reaction SiH2I2* → SiHI2* + H* on Si-terminated tetragonal MoSi2(112) precovered with 3.6 (Cp) per nm², surface cell area 1.65 nm²; RPBE//rev-vdW-DF2 (remark: not checked against measurements; the layer rearranges into a higher form than its reference, and a lower one may exist; the search may have missed a lower arrangement of the layer); reaction energy with each species adsorbed separately 1.12 eV
reaction Al(CH3CH(CH2)CH3)(acac)* → Al(CH3CH(CH2)CH3)* + acac* on Al-terminated Ni2Al3(10-11), acac: acetylacetonate; rev-vdW-DF2 (remark: this method puts whole depositions too far uphill); reaction energy with each species adsorbed separately 0.22 eV
reaction SiH3CH3* → CH3* + SiH3* on Si-terminated TaSi2(10-12) precovered with 7.9 CH3 per nm², surface cell area 1.53 nm²; rev-vdW-DF2 (remark: not checked against measurements; the surface itself rearranges; the layer rearranges into a lower form than its reference; an adsorbed state may be short-lived; the layer rearranges into a higher form than its reference, and a lower one may exist; the layer has a lower arrangement that the search missed); reaction energy with each species adsorbed separately 0.22 eV
the reaction Al(CH3CH(CH2)CH3)(CH3O)* → Al(CH3CH(CH2)CH3)* + CH3O* on Al-terminated D023-ZrAl3(110); r2SCAN+rVV10//rev-vdW-DF2 (remark: this method puts whole depositions too far uphill); reaction energy with each species adsorbed separately 0.20 eV
reaction Al(CH3CH(CH2)CH3)2* → Al(CH3CH(CH2)CH3)* + CH3CH(CH2)CH3* on Al/Cu-terminated θ-CuAl2(101); rev-vdW-DF2 (remark: this method puts whole depositions too far uphill); reaction energy with each species adsorbed separately -0.03 eV
CH$_{2}$* → CH* + H* on the Sc/Si-terminated ScSi(010) surface (lattice constants c < a < b); RPBE//rev-vdW-DF2 (remark: not checked against measurements); reaction energy with each species adsorbed separately -0.18 eV
CHCHCCHCHCHO* → CHCHCCHCHCO* + H* on Rh(100); rev-vdW-DF2 (remark: not checked against measurements); reaction energy with each species adsorbed separately -0.43 eV
CHCCHCHCHC* → CCHCHCHC* + CH* on Pt(111); r2SCAN+rVV10//rev-vdW-DF2 (remark: not checked against measurements); reaction energy with each species adsorbed separately -0.69 eV
amorphous Si-O-C network in which 9% of the atoms are C and none are H (model stoichiometry Si$_{42}$C$_{10}$O$_{64}$), reaction Si-O + CH3OH → Si-OCH3 + H-O of one molecule with one Si-O bond, for one reaction site picked to give a low-energy product, where O joining 2 Si at 125° is displaced from Si bonded to 3 O and 1 C, breaking a 1.68 Å bond; r2SCAN on r2SCAN+rVV10 geometries (remark: the same calculation in r2SCAN+rVV10 missed its lab check on reaction energies; the glass is a bond-switching model); energy of reaction from the separated gas molecule and glass, negative when energetically favored -1.44 eV
HfSiO$_{4}$ with an amorphous structure, reaction Si-O + NH3 → Si-NH2 + H-O of one molecule with one Si-O bond, at a representative 1.59 Å Si–O bond, attacked Si coordinated by 4 O, leaving O by 1 Si and 1 Hf, Si–O–Hf angle 157°; PBE0-D3(BJ) on r2SCAN+rVV10 geometries (remark: the same calculation in r2SCAN+rVV10 missed its lab check on reaction energies; a learned potential made the glass; other bonds change too; the search is unsure in glasses with a metal; the attacked bond doesn't fully break); energy of reaction from the separated gas molecule and glass, negative when energetically favored 0.48 eV
CH$_{3}$CH$_{2}$I* dissociation to CH$_{2}$CH$_{2}$I* + H* on I/Ir(111) with 4.8 I atoms/nm², surface cell area 1.03 nm²; RPBE//rev-vdW-DF2 (remark: not checked against measurements); reaction energy with each species adsorbed separately 0.52 eV
otherwise clean InN(11-20) surface, reaction OH* → O* + H* (decomposition of an adsorbed fragment; the group's H moves to a surface N atom that is three or more bonds from its site, and its O atom bonds to a surface In atom that is two bonds from its site) at two bonded surface atoms (In-OH and N-H), 1.40 nm² surface cell; r2SCAN+rVV10 (remark: not checked against measurements; the reference surface relaxed to a lower form); net energy change on reaction, ΔE 0.50 eV